DFT results

Calculations on MoO2Cl2 on the (321) surface of molybdenum precovered with 5.4 aluminum atoms per nm² (surface cell area 1.11 nm²) with RPBE//rev-vdW-DF2 (remark: the same calculation in rev-vdW-DF2 missed its lab check on clean surfaces; it may split as it lands; an adsorbed state may be short-lived) yield a change in adsorption energy from the clean surface (positive if weaker) of 1.02 eV. With optB88-vdW//rev-vdW-DF2, we obtain for atomic iodine bound to Rh(111) in the presence of 1.9 preadsorbed Cp ligands per nm² (surface cell area 1.57 nm²) (remark: the same calculation in rev-vdW-DF2 missed its lab check on clean surfaces; the clean surface's cell may differ in width) a change in adsorption energy from the clean surface (positive if weaker) of 0.03 eV. With r2SCAN+rVV10//rev-vdW-DF2, we obtain for N2O on the (111) surface of iridium precovered with 9.7 oxygen atoms per nm² (surface cell area 1.03 nm²) (remark: the same calculation in rev-vdW-DF2 missed its lab check on clean surfaces; the search may have missed a lower arrangement of the layer; it binds differently on the clean surface) a change in adsorption energy from the clean surface (positive if weaker) of 0.44 eV.